Calculated properties

Calculations on interstitial N at the coincidence interface of B20 CoSi(001) with Ru(0001) (one solute atom per 0.96 nm², matched at 5:15 surface cells, rotated by 11.6°, Ru strained by 2.5% and -1.4%) with DFT-r2SCAN (remark: not checked against measurements; an idealized interface, with no sites tried inside the Ru; the host has moments that may be an artifact; the interface was relaxed in a higher electronic state; the conductor would break within itself first) yield a free-surface segregation energy from an interstitial site in bulk CoSi (negative if bound) (solute on the Ru fracture surface) of -4.18 eV.

Calculations on the reaction CCHCH2CHCCH2CH2CO* + O* → CCHCH2CHCCHCH2CO* + OH* on Ir(111) with harmonic transition-state theory on rev-vdW-DF2 (remark: this method missed its lab check on barriers) yield a log10 k$_{fwd}$ (s⁻¹ per site, unit coverages) at 200 °C of 0.6, a log10 k$_{fwd}$ (s⁻¹ per site, unit coverages) at 300 °C of 2.8, a log10 k$_{fwd}$ (s⁻¹ per site, unit coverages) at 400 °C of 4.3 and a log₁₀(k_−1/s⁻¹), reverse step, per site with θ = 1 for each reacting adsorbate, T = 300 °C of 4.1.